Calculated properties

## Y3PdCu2 (space group P4/mmm), (110)-oriented surface, d_slab = 4.9 Å
mBEEF results
electron work function: 3.1 eV

## Y2PdGa7 (space group P-4m2), Cd(Ga) (site 2 of 5), site fraction 1/28
DFT-PBEsol results
density of electronic states g(E) within roughly 0.4 eV on either side of the Fermi level: 0.301 states/eV per atom

## silver chloride (AgCl) (space group R3m), (11-20)-oriented surface, d_slab = 8.4 Å
DFT-HSE06 results
ionization potential (IP): 7.5 eV
experiment: AgCl (Fm-3m): ionisation energy 6 eV (photoemission threshold)

## BaSr2Cu, (11-20) film, about 9 Å thick (on the ordered crystal's own axes), with Eu for the outermost Ba
DFT-PBEsol results
density of electronic states g(E) within roughly 0.2 eV on either side of the Fermi level: 1.192 states/eV per atom
spin polarization P close to the Fermi level: 20.55 %
maximum local spin moment: 7.225 Bohr magnetons